Computed values

rhombohedral ZnInGaO4 (indium gallium zinc oxide) [R3m, #160], Ge-on-Zn substitution, ordered model, q = +2
functional: hybrid DFT (HSE06)
remark: its small supercell probably lowers the symmetry
on-site force constant of Ge (softest direction): 28.7 eV/Å²
on-site force constant of Ge (intermediate direction): 36.3 eV/Å²
on-site force constant of Ge (stiffest direction): 36.4 eV/Å²

beta-silicon nitride, Ge-on-Si substitution, -2 charge state, Ge relaxes to an interstitial-like position next to the vacated site
functional: DFT (PBEsol)
remark: its small supercell probably lowers the symmetry
on-site force constant of Ge (softest direction): 11.8 eV/Å²
on-site force constant of Ge (intermediate direction): 12.3 eV/Å²
on-site force constant of Ge (stiffest direction): 21.0 eV/Å²